DFT results

Within r²SCAN, monoclinic Ba3In8Al3 (C2/m, no. 12) is found to have a reflectance (450 nm) of 66 %, a reflectance (550 nm) of 63 %, a reflectance (633 nm) of 64 % and a reflectance (650 nm) of 64 %. rhombohedral Mg2Rh3P (R-3m, no. 166) was studied in r²SCAN, where its reflectance (450 nm) equals 58 %, its reflectance (550 nm) equals 63 %, its reflectance (633 nm) equals 58 % and its reflectance (650 nm) equals 58 %. Within r²SCAN, hexagonal MgRhAs (P-62m, no. 189) is found to have a reflectance (450 nm) of 39 %, a reflectance (550 nm) of 40 %, a reflectance (633 nm) of 53 % and a reflectance (650 nm) of 54 %. CaBi3 (P-1) was studied in r2SCAN+rVV10, where its reflectance (450 nm) equals 59 %, its reflectance (550 nm) equals 62 %, its reflectance (633 nm) equals 62 % and its reflectance (650 nm) equals 62 %. Within r²SCAN, monoclinic Ca4AuIn (P2_1/m, no. 11) is found to have a reflectance (450 nm) of 58 %, a reflectance (550 nm) of 60 %, a reflectance (633 nm) of 62 % and a reflectance (650 nm) of 63 %. Within r²SCAN, hexagonal Y3PdZn3Ge2 (P-62m, no. 189) is found to have a reflectance (450 nm) of 50 %, a reflectance (550 nm) of 47 %, a reflectance (633 nm) of 49 % and a reflectance (650 nm) of 49 %. monoclinic InAl (P2_1/m, no. 11) was studied in r²SCAN, where its reflectance (450 nm) equals 93 %, its reflectance (550 nm) equals 91 %, its reflectance (633 nm) equals 91 % and its reflectance (650 nm) equals 90 %. Within r²SCAN, monoclinic SrIrIn3 (P2_1/m, no. 11) is found to have a reflectance (450 nm) of 48 %, a reflectance (550 nm) of 55 %, a reflectance (633 nm) of 56 % and a reflectance (650 nm) of 57 %. Within r²SCAN, tetragonal LaNiCuGa2 (P4/nmm, no. 129) is found to have a reflectance (450 nm) of 49 %, a reflectance (550 nm) of 52 %, a reflectance (633 nm) of 59 % and a reflectance (650 nm) of 60 %. monoclinic Ti2Ta2Nb3 (C2/m, no. 12) was studied in r²SCAN, where its reflectance (450 nm) equals 49 %, its reflectance (550 nm) equals 50 %, its reflectance (633 nm) equals 60 % and its reflectance (650 nm) equals 63 %. cubic SrPd3Rh4O12 (Im-3, no. 204) was studied in r²SCAN, where its reflectance (450 nm) equals 41 %, its reflectance (550 nm) equals 33 %, its reflectance (633 nm) equals 32 % and its reflectance (650 nm) equals 32 %. rhombohedral KLi2Ga2Ge2 (R-3m, no. 166) was studied in r²SCAN, where its reflectance (450 nm) equals 44 %, its reflectance (550 nm) equals 44 %, its reflectance (633 nm) equals 44 % and its reflectance (650 nm) equals 44 %. Within r²SCAN, ScRh2Zn (P4/mmm) is found to have a reflectance (450 nm) of 51 %, a reflectance (550 nm) of 48 %, a reflectance (633 nm) of 47 % and a reflectance (650 nm) of 48 %. Within r²SCAN, orthorhombic Y2Pd4Zn3 (Cmce, no. 64) is found to have a reflectance (450 nm) of 48 %, a reflectance (550 nm) of 55 %, a reflectance (633 nm) of 59 % and a reflectance (650 nm) of 60 %. Within r²SCAN, tetragonal Pt6ZnBi (P4/mmm, no. 123) is found to have a reflectance (450 nm) of 66 %, a reflectance (550 nm) of 62 %, a reflectance (633 nm) of 63 % and a reflectance (650 nm) of 63 %. Within r²SCAN, tetragonal Hf3Ge2 (P4/mbm, no. 127) is found to have a reflectance (450 nm) of 45 %, a reflectance (550 nm) of 46 %, a reflectance (633 nm) of 46 % and a reflectance (650 nm) of 47 %. Within r2SCAN+rVV10, rhombohedral Y2BiAs (R-3m, no. 166) is found to have a reflectance (450 nm) of 38 %, a reflectance (550 nm) of 34 %, a reflectance (633 nm) of 36 % and a reflectance (650 nm) of 37 %. Within r²SCAN, orthorhombic Ba2Cu3Au (Fmmm, no. 69) is found to have a reflectance (450 nm) of 48 %, a reflectance (550 nm) of 46 %, a reflectance (633 nm) of 51 % and a reflectance (650 nm) of 52 %. YPd4In8 (I4/mmm) was studied in r²SCAN, where its reflectance (450 nm) equals 57 %, its reflectance (550 nm) equals 60 %, its reflectance (633 nm) equals 60 % and its reflectance (650 nm) equals 61 %. orthorhombic Sr2CuAl (Amm2, no. 38) was studied in r²SCAN, where its reflectance (450 nm) equals 56 %, its reflectance (550 nm) equals 53 %, its reflectance (633 nm) equals 58 % and its reflectance (650 nm) equals 61 %. Within r²SCAN, tetragonal Sc2AuAl (P4/mmm, no. 123) is found to have a reflectance (450 nm) of 42 %, a reflectance (550 nm) of 47 %, a reflectance (633 nm) of 47 % and a reflectance (650 nm) of 47 %. Within r²SCAN, monoclinic Sc4IrPt5 (C2/m, no. 12) is found to have a reflectance (450 nm) of 45 %, a reflectance (550 nm) of 53 %, a reflectance (633 nm) of 58 % and a reflectance (650 nm) of 58 %. Within r²SCAN, hexagonal Nb4GaAlC2 (P-6m2, no. 187) is found to have a reflectance (450 nm) of 46 %, a reflectance (550 nm) of 46 %, a reflectance (633 nm) of 46 % and a reflectance (650 nm) of 47 %. monoclinic LaNi3PdGa (P2/m, no. 10) was studied in r²SCAN, where its reflectance (450 nm) equals 56 %, its reflectance (550 nm) equals 60 %, its reflectance (633 nm) equals 63 % and its reflectance (650 nm) equals 63 %.